Calculations on Hf4CN (I41md) with DFT-r2SCAN yield a volume of 15.8 Å³/atom.
With an independent-particle absorption spectrum (r2SCAN, shifted to HSE06's gap), we obtain for Na4CdP2 (R-3m) a theoretical height of the onset of absorption above the band gap of 0.52 eV.
Calculations on TiWRe (P4mm) with DFT-r2SCAN yield a volume of 15.3 Å³/atom.
With DFT-r2SCAN, we obtain for the (110) surface of Zr8C2N3 (C2/m) a surface energy of 2.13 J/m2.
With DFT-r2SCAN, we obtain for TaFe4Ir (F-43m) a largest atomic moment of 2.60 μB, a magnetisation of 1.49 T, a size of the spin polarisation at Fermi level of 53 % and a lead of parallel spins over the best other order of 100 meV per magnetic atom.
Calculations on Ti4CoAg (P4/mmm) with DFT-r2SCAN yield a density of 6.29 g/cm³, an energy above competing phases of 1 meV/atom, a cohesive energy of 4.55 eV/atom and a states at Fermi level of 0.58 per eV per atom.
Calculations on ScTa4C5 (R-3m) with DFT-r2SCAN yield a net moment of 0.00 μB/atom.
Calculations on LiTiIrAl (F-43m) with DFT-r2SCAN yield a net moment of 0.16 μB/atom.
With r2SCAN+U, we obtain for CuZnW2O8 (P1) a shear modulus of 53 GPa and a Young's modulus of 140 GPa.
Calculations on lead polonide (Fm-3m) with DFT-HSE06 yield a theoretical least direct gap of 0.65 eV.
Calculations on AlSiO3 (P-31m) with DFT-r2SCAN yield a shear modulus of 97 GPa and a Young's modulus of 244 GPa.
Calculations on ScGaO3 (C2/m) (wavelength: 193, thickness: 2000, diameter: 50, bias: 3, gap: HSE06, bands: semilocal, electron mobility: 60) with a device simulation on DFT inputs (remark: with an input set by hand) yield a mobility of electrons in the photodiode of 60.0 cm²/(V s).
Calculations on Mn3FeCo4 (P4/mmm) with r2SCAN, with independent particles yield a film's extinction coefficient k at 248 nm of 2.74 and a film's refractive index n at 248 nm of 1.19.
Calculations on wurtzite aluminium nitride with DFT-r2SCAN yield a lattice thermal conductivity in its best direction at 300 K by the Boltzmann equation in r2SCAN of 349.59 W/(m K).
Calculations on Li5Mg2Ag5 (C2/m) with r2SCAN, intrinsic part, bands filled at 300 K yield a spin Hall conductivity in r2SCAN of 104 ħ/e S/cm and a spin Hall conductivity in r2SCAN with the spin along its own flow of 146 ħ/e S/cm.
With r2SCAN+rVV10, we obtain for MgNiIn4 (I4/mcm) a ratio of the second-greatest to the greatest of the three principal plasma energies of 0.70, a share of sunlight that a flat surface absorbs of 29 %, a transmittance of daylight through a film 10 nm thick of 12 %, a plasmonic quality −ε1/ε2 at 633 nm of 0.31, a reflectance at 633 nm of 70 % and a contrast of the reflectance between polarisations at 633 nm of 8 points.